Q: What does r2SCAN give for scandium rhodium germanide (ScRhGe) in Pnma, orthorhombic?
A: The calculated density is 7.34 g cm⁻³, the energy relative to the most stable decomposition products is -61 meV/atom, the atomization energy per atom is 5.50 eV/atom and the density of states at the Fermi energy is 0.34 per eV per atom.

Q: What does r2SCAN give for yttrium tantalum germanide (YTaGe) in P4/nmm, tetragonal?
A: The calculated density is 8.98 g cm⁻³, the energy relative to the most stable decomposition products is 4 meV/atom, the atomization energy per atom is 6.02 eV/atom and the density of states at the Fermi energy is 0.31 per eV per atom.

Q: What does r2SCAN give for La2IrPd3Ge4 in P-4m2?
A: The calculated density is 9.29 g cm⁻³, the energy relative to the most stable decomposition products is 42 meV/atom, the atomization energy per atom is 5.13 eV/atom and the density of states at the Fermi energy is 0.58 per eV per atom.

Q: What does r2SCAN give for ThAl4C4 in P-3m1?
A: The calculated density is 5.44 g cm⁻³, the energy relative to the most stable decomposition products is 126 meV/atom, the atomization energy per atom is 5.85 eV/atom and the density of states at the Fermi energy is 0.16 per eV per atom.

Task: estimate the r2SCAN result for intermetallic Cu7Ag in Pmmm, orthorhombic.
Answer: calculated density 9.39 g cm⁻³, energy relative to the most stable decomposition products 50 meV/atom, atomization energy per atom 3.72 eV/atom and density of states at the Fermi energy 0.27 per eV per atom

Task: estimate the r2SCAN result for CaNi9Si2 in I41/amd.
Answer: calculated density 7.22 g cm⁻³, energy relative to the most stable decomposition products -10 meV/atom, atomization energy per atom 4.80 eV/atom and density of states at the Fermi energy 0.86 per eV per atom

Q: What does r2SCAN give for scandium iron silicide (Sc3Fe2Si3) in Cmcm, orthorhombic (non-spin-polarized)?
A: The calculated density is 4.41 g cm⁻³, the atomization energy per atom is 5.07 eV/atom and the density of states at the Fermi energy is 0.406 per eV per atom.

Task: estimate the r2SCAN result for BZT (Ba3ZnTa2O9).
Answer: calculated density 7.92 g cm⁻³, energy relative to the most stable decomposition products -45 meV/atom and atomization energy per atom 6.38 eV/atom
Measurements on Ba3ZnTa2O9 (P-3m1) find a density of 7.944 g/cm³ (perovskite, theoretical density from lattice constants).

Task: estimate the r2SCAN+rVV10 result for CsPr(CO3)2 in C2/c, monoclinic.
Answer: calculated density 4.31 g cm⁻³ and energy relative to the most stable decomposition products 16 meV/atom

Task: estimate the r2SCAN result for yttrium gallium nitride (YGa3N4) in Cm, monoclinic.
Answer: calculated density 5.66 g cm⁻³ and energy relative to the most stable decomposition products 220 meV/atom

Q: What does r2SCAN give for RaNb2O6 in P21/c?
A: The calculated density is 6.52 g cm⁻³, the energy relative to the most stable decomposition products is -67 meV/atom and the atomization energy per atom is 6.57 eV/atom.

Task: estimate the r2SCAN0 result for barium strontium calcium oxide (BaSr23Ca8O32) in P4/mmm, tetragonal.
Answer: calculated density 4.74 g cm⁻³ and energy relative to the most stable decomposition products 45 meV/atom

Task: estimate the r2SCAN result for uranium osmium silicide (U4Os7Si6) in Im-3m, cubic (non-spin-polarized).
Answer: calculated density 14.93 g cm⁻³, atomization energy per atom 6.84 eV/atom and density of states at the Fermi energy 0.929 per eV per atom

Task: estimate the r2SCAN+rVV10 result for La3Si2 in P4/mbm.
Answer: calculated density 5.63 g cm⁻³, energy relative to the most stable decomposition products 10 meV/atom, atomization energy per atom 5.18 eV/atom and density of states at the Fermi energy 0.79 per eV per atom
In experiments on it, the density is 5.633 g/cm³ (X-ray).

Q: What does r2SCAN give for Ca6GeO8 in Fm-3m, cubic?
A: The calculated density is 3.53 g cm⁻³, the energy relative to the most stable decomposition products is 71 meV/atom and the atomization energy per atom is 5.56 eV/atom.

Task: estimate the r2SCAN result for La4Mg3In in Im-3m.
Answer: calculated density 4.93 g cm⁻³, energy relative to the most stable decomposition products 11 meV/atom, atomization energy per atom 3.17 eV/atom and density of states at the Fermi energy 1.06 per eV per atom

Task: estimate the r2SCAN result for intermetallic V7Mo in R-3m, rhombohedral.
Answer: calculated density 6.89 g cm⁻³, energy relative to the most stable decomposition products 16 meV/atom, atomization energy per atom 4.83 eV/atom and density of states at the Fermi energy 1.27 per eV per atom

Task: estimate the r2SCAN result for intermetallic La3Hg in Pm-3m, cubic.
Answer: calculated density 8.11 g cm⁻³, energy relative to the most stable decomposition products 81 meV/atom, atomization energy per atom 3.31 eV/atom and density of states at the Fermi energy 1.23 per eV per atom

Task: estimate the r2SCAN+U result for Ba3CoNb2O9 in P-3m1.
Answer: calculated density 6.45 g cm⁻³ and energy relative to the most stable decomposition products -37 meV/atom

Q: What does r2SCAN+rVV10 give for rhombohedral LaAlO3 in R-3c, rhombohedral?
A: The calculated density is 6.56 g cm⁻³, the energy relative to the most stable decomposition products is -104 meV/atom and the atomization energy per atom is 7.00 eV/atom.
In experiments on LaAlO3 (R-3c), the density is 6.532 g/cm³ (perovskite, from unit-cell volume).

Task: estimate the r2SCAN+rVV10 result for bismuth gallium oxide (Bi3GaO6) in Cmc21, orthorhombic.
Answer: calculated density 8.79 g cm⁻³, energy relative to the most stable decomposition products 58 meV/atom and atomization energy per atom 4.27 eV/atom

Task: estimate the r2SCAN result for Hf5NbN6 in C2/m.
Answer: calculated density 12.89 g cm⁻³, energy relative to the most stable decomposition products 43 meV/atom, atomization energy per atom 7.36 eV/atom and density of states at the Fermi energy 0.26 per eV per atom

Task: estimate the r2SCAN result for kanonaite (MnAlSiO5).
Answer: calculated density 3.44 g cm⁻³, energy relative to the most stable decomposition products -13 meV/atom and atomization energy per atom 6.05 eV/atom

Q: What does r2SCAN give for Cu16Zn7CoSn8S32 in I-4, tetragonal?
A: The calculated density is 4.61 g cm⁻³, the energy relative to the most stable decomposition products is 1 meV/atom, the atomization energy per atom is 3.65 eV/atom and the density of states at the Fermi energy is 0.00 per eV per atom.